Calculated properties

r2SCAN+U+rVV10 gives Rb3Tl3CoBr8 (space group No. 166) an energy of formation of -1.26 eV per atom.

r²SCAN gives Mg4Ir2InSi (space group No. 187) a width of hyperbolic range of 0.00 eV and a mean interband ε2 from 800 to 2500 nm of 17.

r2SCAN+U predicts that CaAg2CoF6 (space group No. 14) has an elastic constant (C11) of 112 GPa, an elastic constant (C12) of 77.5 GPa, an elastic constant (C13) of 63.9 GPa, an elastic constant (C22) of 116 GPa, an elastic constant (C23) of 58.1 GPa and an elastic constant (C33) of 118 GPa.

r2SCAN+rVV10 predicts that Li3OsBr8 (space group No. 21) has a sizes of spin moments (with spin-orbit coupling, Os) of 1.50 μB.

r2SCAN+rVV10 gives KAgCl4 (space group No. 15) an energy of formation of -1.11 eV per atom.

r2SCAN+rVV10 predicts that Ba2InUS6 (space group No. 14) has a nearest neighbours (In–S) of 2.59 Å, a nearest neighbours (U–S) of 2.59 Å and a nearest neighbours (Ba–S) of 3.16 Å.

r²SCAN gives Sc4PbC2S (space group No. 187) a states at the Fermi level per eV per atom of its element (Sc 3d) of 0.27, a states at the Fermi level per eV per atom of its element (Pb 6s) of 0.026, a states at the Fermi level per eV per atom of its element (Pb 6p) of 0.29, a states at the Fermi level per eV per atom of its element (C 2p) of 0.017 and a states at the Fermi level per eV per atom of its element (S 3p) of 0.018.

r²SCAN predicts that LuGaO3 (space group No. 185) has an electrons per atom (filled shells, Lu 5d) of 1.2, a band centre from the valence band top (filled shells, Lu 5d) of -2.60 eV, an electrons per atom (filled shells, Lu 4f) of 14, a band centre from the valence band top (filled shells, Lu 4f) of -1.32 eV, an electrons per atom (filled shells, Ga 4s) of 0.5 and a band centre from the valence band top (filled shells, Ga 4s) of -5.57 eV.